Compound & Symmetry & Case & Functional & Remark & E_surf [J/m^2] \\
\hline
cobalt gold oxide CoAuO₂ & R3̄m, rhombohedral & (112̄0) facet, ISPIN = 1 & DFT (r2SCAN) & - & 1.65 \\
Mn4IrGa & P21/m & (100) surface & DFT (r2SCAN) & - & 1.67 \\
Co₂SbTe & P6̄m2, hexagonal & (202̄1) facet & DFT (r2SCAN) & - & 0.76 \\
B₂AsP & I4̄2d, tetragonal & (116) facet & DFT (r2SCAN) & may be polar & 1.84 \\
GaSe & I-4 & (111) surface & r2SCAN+rVV10 & may be polar & 0.54 \\
ScNi4P2 & R-3m & (01-15) surface, no spin & DFT (r2SCAN) & - & 1.64 \\
uranium osmium silicide U₂Os₃Si & P6₃/mmc, hexagonal & (101̄3) facet & DFT (r2SCAN) & - & 2.09 \\
manganese iridium boride Mn₃IrB & Pm3̄m, cubic & (110) facet & DFT (r2SCAN) & perhaps lowered by a distortion & 1.10 \\
yttrium magnesium hydride Y₇Mg₂H₁₀ & I4/mmm, tetragonal & (109) facet & DFT (r2SCAN) & - & 0.98 \\
MoFe intermetallic & R3̄m, rhombohedral & (0001) facet & DFT (r2SCAN) & - & 2.76 \\
Cr₆Co₃NiSi₂C₂ & Ima2, orthorhombic & (011) facet & DFT (r2SCAN) & - & 2.42 \\
zirconium nickel arsenide Zr₂NiAs₂ & P6₃/mmc, hexagonal & (101̄4) facet, ISPIN = 1 & DFT (r2SCAN) & - & 1.39 \\
corundum-type In₂O₃ & R3̄c, rhombohedral & (011̄2) facet & DFT (r2SCAN) & - & 1.32 \\
Ta3O & R-3c & (11-26) surface & DFT (r2SCAN) & - & 2.16 \\
manganese antimonide MnSb₂ & Pa3̄, cubic & (111) facet & DFT (r2SCAN) & - & 0.59 \\
B2 SrTe & - & (321) facet & r2SCAN+rVV10 & - & 0.48 \\